Calculated properties

Task: estimate the r2SCAN+rVV10 result for CH<sub>4</sub>P<sub>2</sub>O (P-42<sub>1</sub>m, no. 113) (under 3 GPa).
Answer: volume 11.9 Å³ per atom

Task: estimate the SCAN result for As<sub>3</sub>N<sub>5</sub> (C2/c, no. 15) (under 20 GPa).
Answer: mean electron mass 0.31 electron masses

Q: What does HSE12s give for Ag<sub>7</sub>In (Pmmm, no. 47) (keeping the Ag<sub>7</sub>Al lattice)?
A: The calculated band gap is 0.00 eV.

Task: estimate the DSH result for Mg2As2O7 (P-1) (on the lattice of Mg2V2O7).
Answer: calculated band gap 6.94 eV